Calculated properties

Task: estimate the r2SCAN+rVV10 result for the (01-12) SnCaF6 surface in R-3, no. 148.
Answer: semilocal electron affinity 4.01 eV and semilocal ionisation energy 10.59 eV

Q: What does r2SCAN+rVV10 give for the (0001) ZrK2I6 surface in R-3, no. 148?
A: The semilocal electron affinity is 3.99 eV and the semilocal ionisation energy is 6.04 eV.

Task: estimate the r2SCAN+rVV10 result for the (010) AgC4N3 surface in Ima2, no. 46.
Answer: semilocal electron affinity 2.42 eV and semilocal ionisation energy 6.25 eV

Task: estimate the r2SCAN+rVV10 result for the (100) ZnCu2GeTe2S2 surface in C2, no. 5 (remark: about 0.5 eV more on a face of like energy).
Answer: semilocal electron affinity 4.23 eV and semilocal ionisation energy 4.64 eV

Task: estimate the r2SCAN+rVV10 result for the (10-14) dolomite-type MgCdC2O6 surface in R-3, no. 148.
Answer: semilocal electron affinity 2.75 eV and semilocal ionisation energy 7.21 eV

Q: What does r2SCAN+rVV10 give for the (100) surface of Cu2CdGeTe2Se2 in C2?
A: The semilocal electron affinity is 4.36 eV and the semilocal ionisation energy is 4.69 eV.

Q: What does r2SCAN+rVV10 give for the (100) double perovskite HoBa2SbO6 surface (remark: 4f levels left out)?
A: The semilocal electron affinity is 0.34 eV and the semilocal ionisation energy is 5.06 eV.

Task: estimate the r2SCAN+rVV10 result for the (101) Cd3SiO5 surface in P4/nmm, no. 129.
Answer: semilocal electron affinity 4.80 eV and semilocal ionisation energy 6.33 eV

Task: estimate the r2SCAN meta-GGA result for the (03-32) surface of Sc2TeO6 in P321 (remark: about 0.4 eV more on a face of like energy).
Answer: semilocal electron affinity 3.75 eV and semilocal ionisation energy 7.55 eV

Task: estimate the r2SCAN+rVV10 result for the (11-22) ZrLaSbO6 surface in P312, no. 149 (remark: about 0.5 eV more on a face of like energy).
Answer: semilocal electron affinity 2.96 eV and semilocal ionisation energy 6.91 eV

Task: estimate the r2SCAN meta-GGA result for the (10-10) AlN surface.
Answer: semilocal electron affinity 1.31 eV and semilocal ionisation energy 6.19 eV
When AlN (P63mc) is measured, the ionisation energy is 9.5 eV (air-exposed epitaxial film, unchanged after sputter and anneal, synchrotron ARUPS). When AlN (wurtzite, P63mc) is measured, the electron affinity is 1.9 eV (298 K).

Task: estimate the r2SCAN+rVV10 result for the (11-20) surface of 6H-SiC in P63mc.
Answer: semilocal electron affinity 3.80 eV and semilocal ionisation energy 6.15 eV
In the lab, SiC (6H, P63mc) shows an electron affinity of 3.45 eV. In the lab, SiC (phase not stated) shows an ionisation energy of 6.5 eV (approximate value).

Task: estimate the r2SCAN+rVV10 result for the (110) surface of Dy3GaO6 in Cmc21 (remark: 4f levels left out).
Answer: semilocal electron affinity 1.39 eV and semilocal ionisation energy 5.65 eV

Q: What does r2SCAN meta-GGA give for the (10-14) surface of CaZrN2 in R-3m?
A: The semilocal electron affinity is 2.67 eV and the semilocal ionisation energy is 3.50 eV.

Q: What does r2SCAN+rVV10 give for the (001) Cu2SrGeS4 surface in I-42m, no. 121?
A: The semilocal electron affinity is 4.00 eV and the semilocal ionisation energy is 4.99 eV.

Q: What does r2SCAN+rVV10 give for the (110) Pb6SiO8 surface in F-43m, no. 216 (remark: the crystal distorts in a learned potential)?
A: The semilocal electron affinity is 2.70 eV and the semilocal ionisation energy is 5.16 eV.